DFT results

The etch step (*N)3SiF + H(g) → (*N)2SiF• + *NH (H• breaking the Si-N back bond, from the N side) on amorphous Si₃N₄ with 4.3 × 10¹⁴ F/cm² and 4.3 × 10¹⁴ NH/cm² (at a site with one Si that starts bonded to F at 1.58, N at 1.73, N at 1.77 and N at 1.80 Å, whose 1.73 Å bond breaks, 1.16 nm² cell) was studied in HSE06-D3(BJ)//r²SCAN+rVV10 (remark: its edge-sharing tetrahedra may be unusually reactive; one patch of a glass that a learned potential made; one site of one small amorphous model; other bonds change too; the surface is metastable, as it has a lower form), where its calculated electronic gap of the thin slab model with surface-bound products, counting surface states equals 1.93 eV.
Within rev-vdW-DF2, cleavage of AlBr₂Cl* into AlBrCl* + Br* on a D0₂₃ ZrAl₃(110) slab terminated by Al is found to have an Al-Br bond length in the transition state (breaking bond) of 2.95 Å, a ν_imag of the transition state (magnitude, slab frozen) of 48 cm^-1, a Bader charge on the adsorbate in the transition state (net) of -1.38 e and a zero-point energy contribution to the forward activation barrier of -0.01 eV.
SiH₂I₂(ads) on TaSi₂(101̄2) with Si termination and a precoverage of 11.8 Si/nm² (1.53 nm² cell) was studied in RPBE//rev-vdW-DF2 (remark: the same calculation in rev-vdW-DF2 missed its lab check on clean surfaces), where its E_ad (negative = bound) equals 0.30 eV.
Within r²SCAN, amorphous Ni60Nb40 (remark: not checked against measurements; a learned potential made the glass) is found to have a density of 8.90 g/cm³ and a rough bulk modulus of 210 GPa.
H interstitial close to the Si(001)/Si₂N₂O interface (0.8 Å into the amorphous Si2N2O from interface 1, bonded to 1 Si at charge +1, bonded to 1 Si at charge -1) was studied in HSE06 (remark: one site in one model; shallow levels aren't counted; includes a wider rearrangement of the stack), where its charge state of lowest formation energy with E_F at the silicon valence band edge equals 1 e and its stable charge q with the Fermi energy at the bottom of the Si conduction band equals -1 e.
Rh at the Ti position (RhTi) in rutile TiO₂ in P4₂/mnm (charge 0, spin 1/2, about C2h symmetry, nucleus: O with 3 Ti at 1.94 to 1.98 Å, 4.08 Å from the atom with the most spin, mean of 4 alike, the higher in isotropic coupling's size of 2 such) was studied in r²SCAN on HSE06 geometries, where its ¹⁷O quadrupole coupling constant equals 1.35 MHz and its Voronoi atomic spin population ρ equals 0.005 electrons.
Within r²SCAN, As on the Si site at the tetragonal MoSi₂(110)/N-terminated wurtzite AlN(0001̄) coincidence interface (substituting on the most compressed Si site, one solute atom per 0.71 nm², matched at 4:9 surface cells, rotated by 0.1°, AlN strained by -2.8% and -3.1%) (remark: not checked against measurements; an idealized interface, with no sites tried inside the AlN) is found to have a segregation energy from substitutional solution in the MoSi₂ bulk (negative when the solute is bound) of -0.19 eV.
An O atom (bonded to 2 In and 1 Ga; 3.06 Å from the defect) at an O vacancy (charge +2; the missing O was bonded to 3 Ga; nearest metals Ga at 2.0 Å, Ga at 2.2 Å, Ga at 2.3 Å, Ga at 3.2 Å and In at 3.5 Å) in amorphous In-Ga oxide (In:Ga = 1:1) was studied in r²SCAN (remark: not checked against measurements; a learned potential made the glass; without the cell's charged background, about 0.2 eV higher per unit of positive charge; with the core hole its sign may differ), where its O 1s binding energy shift in the initial-state approximation, relative to the O mean in the pristine film equals -0.27 eV and its O 1s binding energy shift without final-state effects, relative to the same atom in the absence of the defect equals 0.10 eV.